DFT results

1. LaMgB5O10 (lanthanum magnesium borate) in P21/c, No. 14: DFT-r2SCAN size of the Mg NMR quadrupolar coupling CQ 9.30 MHz, position of the highest-frequency peak in the magnesium NQR spectrum 2.71 MHz
2. Ni4PdCu4 in I4/mmm: DFT-r2SCAN size of the Pd NMR quadrupolar coupling CQ 6.35 MHz, position of the highest-frequency peak in the palladium NQR spectrum 1.72 MHz, principal EFG component Vzz at the Cu site 1.23 ×10²¹ V/m², ηQ(Cu) 0.14, size of the Cu NMR quadrupolar coupling CQ 6.55 MHz, position of the highest-frequency peak in the copper NQR spectrum 3.28 MHz
3. ZnFr4As2 in R-3m, No. 166: r2SCAN+rVV10 size of the As NMR quadrupolar coupling CQ 39.7 MHz, position of the highest-frequency peak in the arsenic NQR spectrum 19.9 MHz
4. BaZnF4 (barium zinc fluoride) in I41/a, No. 88: DFT-r2SCAN size of the Zn NMR quadrupolar coupling CQ 6.96 MHz, position of the highest-frequency peak in the zinc NQR spectrum 2.09 MHz, principal EFG component Vzz at the F site 7.37 ×10²¹ V/m², ηQ(F) 0.13
5. AlBaSi4O3N5 in Cmc21, No. 36: DFT-r2SCAN size of the Al NMR quadrupolar coupling CQ 11.0 MHz, position of the highest-frequency peak in the aluminum NQR spectrum 3.08 MHz
6. CuInTe2 (copper indium ditelluride) in R3m, No. 160: r2SCAN+rVV10 size of the In NMR quadrupolar coupling CQ 187 MHz, position of the highest-frequency peak in the indium NQR spectrum 31.1 MHz
7. Pd4Pt4Bi in I4/mmm: DFT-r2SCAN size of the Bi NMR quadrupolar coupling CQ 17.0 MHz, position of the highest-frequency peak in the bismuth NQR spectrum 2.83 MHz
8. V2ScBaO8 in P-3m1, No. 164: DFT-r2SCAN size of the Sc NMR quadrupolar coupling CQ 14.8 MHz, position of the highest-frequency peak in the scandium NQR spectrum 3.17 MHz, principal EFG component Vzz at the V site -0.01 ×10²¹ V/m²
9. AuRb4OI in Cmcm, No. 63: r2SCAN+rVV10 size of the I NMR quadrupolar coupling CQ 58.2 MHz, position of the highest-frequency peak in the iodine NQR spectrum 17.3 MHz
10. ordered Mg0.5Zn0.5O in I-42d, No. 122: DFT-r2SCAN size of the Zn NMR quadrupolar coupling CQ 0.266 MHz, position of the highest-frequency peak in the zinc NQR spectrum 0.080 MHz, principal EFG component Vzz at the O site -3.58 ×10²¹ V/m², ηQ(O) 0.93, size of the O NMR quadrupolar coupling CQ 2.22 MHz, position of the highest-frequency peak in the oxygen NQR spectrum 0.593 MHz
11. MoNb4Ti in P-3m1, No. 164: DFT-r2SCAN size of the Mo NMR quadrupolar coupling CQ 0.831 MHz, position of the highest-frequency peak in the molybdenum NQR spectrum 0.249 MHz
12. NaGaTa(PO4)3 in R3c: DFT-r2SCAN size of the Ga NMR quadrupolar coupling CQ 0.840 MHz, position of the highest-frequency peak in the gallium NQR spectrum 0.420 MHz, principal EFG component Vzz at the Ta site -1.75 ×10²¹ V/m², ηQ(Ta) 0.00, size of the Ta NMR quadrupolar coupling CQ 134 MHz, position of the highest-frequency peak in the tantalum NQR spectrum 28.8 MHz